r2SCAN-D4/SMD//B3LYP-D4 gives the Si(OH)3-NHSiH3 + HF reaction in water (Si–N bond breaking, silicon nitride cluster model) (1 additional explicit water molecule(s), etchant 1 mol/L, associative pathway) (remark: this method missed its lab check) a Gibbs energy of the reactant complex relative to the separated reactants (25 °C) of 16.6 kJ/mol, a Gibbs energy of the first transition state relative to the separated reactants (Si-F forms, 25 °C) of 55.7 kJ/mol, a Gibbs energy of the intermediate relative to the separated reactants (adduct, 25 °C) of -19.6 kJ/mol, a Gibbs energy of the second transition state relative to the separated reactants (Si-N breaks, 25 °C) of -16.5 kJ/mol and a Gibbs energy of the product complex relative to the separated reactants (25 °C) of -45.0 kJ/mol. HSE06 on r2SCAN geometries gives an O atom (bonded to 2 Ga and 1 Zn; 3.17 Å from the defect) at an O vacancy (charge 0; the missing O was bonded to 2 Ga and 1 Zn; nearest metals Ga at 1.3 Å, Zn at 1.8 Å, Ga at 2.4 Å, Ga at 2.9 Å and Zn at 3.5 Å) in amorphous ternary oxide containing gallium and zinc in a mole ratio of 5 to 1 (remark: such values missed their lab check; a learned potential made the glass) a quadrupole coupling C_Q of ¹⁷O of 4.93 MHz. PBEsol with a finer k-mesh on r2SCAN+rVV10 geometries gives a parallel-plate capacitor of wurtzite-type Al0.67Sc0.33N(0001) with both Mo(110) plates grounded (8 cation planes thick, ordered alloy with zigzag chains of the rarer cation, bcc Mo strained to fit the film, abrupt single-domain model, with 1/3 N removed and 1/3 O added for each outermost cation at its top interface, polarized away from the top interface) (remark: the same calculation in HSE06 missed its lab check) an electron barrier (interface that the polarization points away from) of 0.83 eV, an electron barrier (interface that the polarization points toward) of 1.17 eV, a hole barrier (interface that the polarization points away from) of 2.05 eV and a hole barrier (interface that the polarization points toward) of 1.71 eV. rev-vdW-DF2 gives the sublimation Ga2(C3H7S)6(s) → Ga2(C3H7S)6(g) (C3H7S has SMILES CC(C)[S-]) (molecular crystal, space group P-1, 1 formula unit per primitive cell, hypothetical, built from the Al analogue's crystal structure with Al swapped out, one ordered configuration of a disordered crystal) (remark: this method missed its lab check on differences between like compounds; this functional's sublimation energies depend on the pseudopotentials) a sublimation enthalpy at 298 K of 157.7 kJ/mol. RPBE ΔSCF on r2SCAN+rVV10 geometries predicts that an N atom (in C8H24N4Ta; bonded to 2 C and Ta, and to Si of the surface) of reacted Ta(NMe2)5 (split into C8H24N4Ta (on Ni and Si) and C2H6N (on Ni and Si)) on pristine NiSi(010) in the Pnma setting with b as the smallest lattice parameter (coverage = 0.44/nm2) (remark: not checked against measurements; the thin slab distorts; the surface is metastable, as it has a lower form; other products may be lower) has a core-level N 1s binding-energy shift (relative to N bonded to 2 C and Ta in gaseous Ta(NMe2)5, a mean over 5 such atoms, after adding the adsorbate-free surface's work function) of 1.41 eV. HSE06 gives Ag interstitial near the amorphous HfO2/amorphous InGaZn4O7 interface (3.7 Å into the amorphous InGaZn4O7 from interface 2, bonded to 4 O at charge +5, bonded to 3 O + 3 Zn at charge +1, Fermi level at the VBM of amorphous InGaZn4O7, against fcc Ag) (remark: one site in one model; a hybrid's energy for a metal is a doubtful reference; not checked against measurements) a formation energy (charge +1) of -1.13 eV. HSE06 predicts that the H interstitial near the interfaces of a Hf0.5Zr0.5O2/SiO2/Si(001) gate stack (2.3 Å into a-Hf0.5Zr0.5O2 from interface 2 (first SiO2-Hf0.5Zr0.5O2 interface), bonded to 1 O for q = +1, to 2 Hf for q = -1) (remark: one site in one model; one charge is only metastable; the glass itself may hold the carrier; includes a wider rearrangement of the stack; the H stays a proton, with its electrons on the stack's own atoms; not converged with the cell's size; this method missed its lab check; includes rebonding) has a mass-weighted displacement ΔQ between the charge states (+1/0) of 16.5 amu^½ Å. r2SCAN molecular dynamics predicts that the recoil ejection of AlCl from the surface of Cl-modified α-Al2O3(0001) (O → 2 Cl, 5.1 nm⁻², from the bare surface) (kick along the outward normal to the group fragment of 1 Al and 1 Cl as a whole with ligands that it shared with its neighbours, which has 2 Al-O, 2 Al-Cl and 1 Cl-Al bonds to the surface and whose Al lies 4.32 Å below the highest atom, 1.37 nm² cell at 0 K, one trajectory after a recoil of 9.972 eV) (remark: may be off, as the trajectory didn't conserve energy well) has a gain in potential energy (at 172.34 fs) of 6.58 eV, a gain in potential energy (at 583.57 fs) of 6.84 eV, a gain in potential energy (at 643.56 fs) of 7.03 eV and a gain in potential energy (at 709.56 fs) of 6.49 eV. r2SCAN predicts that an O atom (bonded to 1 In and 2 Ga; 3.05 Å from the defect) at an O vacancy holding two H (charge +2; as one H on metal and a hydroxyl; the missing O was bonded to 1 In and 2 Ga; nearest metals Ga at 1.9 Å, In at 2.2 Å, Ga at 2.5 Å, Ga at 2.8 Å and Ga at 3.6 Å) in amorphous ternary oxide containing indium and gallium in a mole ratio of 1 to 2 (remark: not checked against measurements; a learned potential made the glass; without the cell's charged background, about 0.2 eV higher per unit of positive charge; with the core hole its sign may differ) has an initial-state O 1s binding-energy shift (relative to its element's mean in the defect-free film) of 0.29 eV and an initial-state O 1s binding-energy shift (relative to the same atom without the defect) of -0.14 eV. HSE06 predicts that Ga on Zn's site next to Li on Zn's site in InGaZnO4 (P2/m) (Ga and Zn ordered in rows, charge +1, spin 1/2, about C1 symmetry, nucleus: Ga with 5 O at 1.87 to 2.15 Å, part of the defect, 4.14 Å from the atom with the most spin) has a quadrupole coupling eQVzz/h of ⁶⁹Ga of 9.29 MHz, a field-gradient asymmetry η of 0.44 and a net spin on the atom (in its Voronoi cell) of 0.000 electrons. r2SCAN predicts that Zr substituting for Cu at the (112)[1-10] symmetric tilt grain boundary in θ-CuAl2 (most stable site, one solute atom per 0.83 nm²) has a shortest Zr-Cu distance from the solute of 2.62 Å, a shortest Zr-Al distance from the solute of 2.70 Å and a Voronoi volume of the Zr solute of 16.4 Å³. r2SCAN+rVV10 gives the reaction O-H* + Ti(OiPr)4 → O-Ti(OiPr)3* + iPrOH (first ligand exchange) on hydroxylated monoclinic ZrO2(-111), with 4.5 bridging OH per nm² (1.33 nm² cell) a H-O distance at the transition state (a bond that the reaction forms) of 1.13 Å, a Ti-O distance at the transition state (a bond that the reaction forms) of 2.01 Å, a O-H distance at the transition state (a bond that the reaction breaks) of 1.29 Å, a Ti-O distance at the transition state (a bond that the reaction breaks) of 2.08 Å and a lower bound on the transition state's imaginary frequency of 722 cm-1.